First-principles data

crystal & space group & method & ΔHf [eV atom⁻¹] & experiment \\
\hline
CuLiNa2S2 & P-6m2, hexagonal & DFT (PBEsol) & -0.91 & - \\
ordered In0.75Ga0.25As & R3m, rhombohedral & MACE-MPA-0 (machine-learned potential) & -0.25 & - \\
YAlO3 & I4/mcm & DFT (PBEsol) & -3.48 & YAlO3 (perovskite, Pnma): formation enthalpy = -1813.4 kJ/mol (298 K) \\
YInGa2O6 & P-3m1 & DFT (PBEsol) & -2.32 & - \\